crystal; case; functional; remark; thermodynamic threshold (T = 0 K) [eV]
electron-induced dipolar dissociation of gaseous Ta(SiH3)Cl4 into Cl⁻ and Ta(SiH3)Cl3⁺; -; CCSD(T)//ωB97X-D3(BJ); not checked against measurements; 7.44
gas-phase dissociative ionization e⁻ + S(NEtMe)2 → S(NEtMe)⁺ + NEtMe + 2 e⁻; -; ωB97M-V//ωB97X-D3(BJ); not checked against measurements; 9.58
dissociative ionization of gas-phase PCl2(NiPr2) by electron impact to give PCl(NiPr2)⁺ + Cl + 2e⁻; -; B2GP-PLYP-D3(BJ)//ωB97X-D3(BJ); not checked against measurements; 9.72
the gas-phase dissociative electron attachment e⁻ + Al(MeCp)Me2 → AlMe2⁻ + MeCp; -; CCSD(T)//ωB97X-D3(BJ); not checked against measurements; 2.41
the gas-phase dissociative ionization e⁻ + Hf(NMe2)3(SMe) → Hf(NMe2)2(SMe)⁺ + NMe2 + 2 e⁻; -; B2GP-PLYP-D3(BJ)//ωB97X-D3(BJ); not checked against measurements; 9.80
gas-phase dissociative ionization e⁻ + PH(NEtMe)2 → PH(NEtMe) + NEtMe⁺ (rearranged) + 2 e⁻; -; PBE0-D3(BJ)//ωB97X-D3(BJ); not checked against measurements; 7.97
gas-phase dissociative electron attachment e⁻ + Ni(EtCp)H → NiH⁻ + EtCp; -; CCSD(T)//ωB97X-D3(BJ); "not checked against measurements; a ground state's spin is unsure"; 2.72
gas-phase dissociative ionization e⁻ + Pt(C2Me2)(CO)2 → Pt(CO)2⁺ + MeC≡CMe + 2 e⁻; C2Me2: 2-butyne; B2GP-PLYP-D3(BJ)//ωB97X-D3(BJ); not checked against measurements; 10.48
gas-phase dissociative ionization e⁻ + InMe(NEt2) → In(NEt2) + CH3⁺ + 2 e⁻; -; CCSD(T)//ωB97X-D3(BJ); not checked against measurements; 10.53
gas-phase dissociative ionization e⁻ + AlMe2(NC4H8) → AlMe(NC4H8) + CH3⁺ + 2 e⁻; ligand: pyrrolidino; CCSD(T)//ωB97X-D3(BJ); not checked against measurements; 13.38
gas-phase dissociative electron attachment e⁻ + Hf(CF3)(NMe2)3 → Hf(CF3)(NMe2)2⁻ + NMe2; -; B2GP-PLYP-D3(BJ)//ωB97X-D3(BJ); not checked against measurements; 3.96
gas-phase dissociative electron attachment e⁻ + BMe2(hfac) → BMe(hfac) + CH3⁻; hfac: hexafluoroacetylacetonato; ωB97M-V//ωB97X-D3(BJ); not checked against measurements; 1.63
gas-phase dissociative ionization e⁻ + BMe2(Me-amd) → BMe(Me-amd)⁺ + CH3 + 2 e⁻; Me-amd: N,N'-dimethylacetamidinato; CCSD(T)//ωB97X-D3(BJ); not checked against measurements; 8.57
gas-phase ion-pair formation e⁻ + V(tBu)Cl3 → V(tBu)Cl2⁺ + Cl⁻ + e⁻; -; ωB97M-V//ωB97X-D3(BJ); not checked against measurements; 7.66
the gas-phase ion-pair formation e⁻ + WBr6 → WBr5⁺ + Br⁻ + e⁻; -; CCSD(T)//ωB97X-D3(BJ); "not checked against measurements; some of this molecule's thresholds have a large triples correction"; 6.30
gas-phase dissociative electron attachment e⁻ + Ti(NHMe)(NMe2)3 → Ti(NHMe)(NMe2)2⁻ + NMe2; -; ωB97M-V//ωB97X-D3(BJ); "not checked against measurements; a ground state's spin is unsure"; 3.26
gas-phase dissociative electron attachment e⁻ + Pt(CO)3(PMe3) → Pt(CO)2(PMe3)⁻ + CO; -; PBE0-D3(BJ)//ωB97X-D3(BJ); not checked against measurements; 0.27
gas-phase dissociative electron attachment e⁻ + Co(NH2)(iPr-amd) → Co(iPr-amd) + NH2⁻; iPr-amd: N,N'-diisopropylacetamidinato; ωB97M-V//ωB97X-D3(BJ); not checked against measurements; 2.98
gas-phase reaction e + YCl2(NiPr2) → NiPr2⁺ + YCl2⁻ + e (ion-pair formation, rearranged cation); -; ωB97M-V//ωB97X-D3(BJ); not checked against measurements; 6.97
the gas-phase dissociative ionization e⁻ + CuCl(PF3) → CuCl⁺ + PF3 + 2 e⁻; -; CCSD(T)//ωB97X-D3(BJ); not checked against measurements; 11.88
the gas-phase ion-pair formation e⁻ + BMe2(SiMe3) → BMe2⁺ + SiMe3⁻ + e⁻; -; r²SCAN-D4//ωB97X-D3(BJ); not checked against measurements; 8.74
gas-phase dissociative electron attachment e⁻ + PdCp(NH2) → PdCp⁻ (rearranged) + NH2; -; CCSD(T)//ωB97X-D3(BJ); "not checked against measurements; some of this molecule's thresholds have a large triples correction"; 1.12
dissociative ionization of gaseous Hf(GeH3)Cl3 to HfCl3⁺ + GeH3 + 2e⁻ by electron impact; -; CCSD(T)//ωB97X-D3(BJ); not checked against measurements; 10.46
gas-phase dissociative ionization e⁻ + W(NtBu)(NMe2) → W(NtBu) + NMe2⁺ (rearranged) + 2 e⁻; -; ωB97M-V//ωB97X-D3(BJ); "not checked against measurements; a ground state's spin is unsure"; 9.10